Al₂AsSb (P4̄m2, no. 115), tellurium dopant on an arsenic site, an ordered alloy by r²SCAN+rVV10 -> Bader charge of the Te atom in charge state +1 -1.45 e